First-principles data

Q: What does AM05 give for a sheet of BN (P-6m2) (4 layers) (remark: doubtful)?
A: The electron affinity is 1.7 eV.
As measured, BN (cubic, F-43m) has an electron affinity of -0.3 eV.

Task: estimate the PBEsol result for the (010) In2Al2BAs5 surface (#8) (6.0 Å thick).
Answer: electron affinity 4.8 eV

Task: estimate the HSE06 result for the (001) surface of alpha-cristobalite-like CO2 (P41212) (4.2 Å film).
Answer: electron affinity 3.1 eV

Q: What does PBEsol give for the (11-20) Cd2HgS2Te surface (#156) (6.4 Å thick)?
A: The electron affinity is 4.3 eV.

Task: estimate the PBE0@PBE result for an atomically thin sheet of BiSbSeTe2 (#160) (N = 2 layers) (remark: doubtful).
Answer: electron affinity 4.1 eV

Task: estimate the LDA result for a (001) film of AlN (about 10 Å thick, with Sc for the outermost Al).
Answer: electron affinity 2.6 eV

Q: What does PBE give for a neutral Tl-on-Ga antisite (TlGa) in a sheet of TlGaSSe (36-site supercell) (remark: doubtful)?
A: The electron affinity is 5.0 eV.

Task: estimate the PBEsol result for the (100) surface of InAl2P3 (Imm2) (4.0 Å film).
Answer: electron affinity 3.8 eV